Calculated properties

| Formula | System | Functional | Remark | Binding energy Eb of the hafnium 4f7/2 level with respect to the vacuum level of the surface without adsorbates (calibrated to one measured line) [eV] |
|---|---|---|---|---|
| hydroxylated monoclinic HfO2(-111), with 2.3 terminal OH, 2.3 bridging OH and 2.3 H2O per nm² | surface Hf atom (bonded to 6 O, and to N of the adsorbate; 1.9 Å below the adsorbate-free surface's top heavy atom) beside reacted Hf(NEtMe)4 (turned into C12H33HfN4 (with H from the slab, on Hf and O)), coverage 0.76 per nm² | r²SCAN ΔSCF on r²SCAN+rVV10 geometries | its lab check passed, but had no case like this; its calibration, in a metal, may not carry over; other products may be lower; less sure for a transition metal in a compound | 20.92 |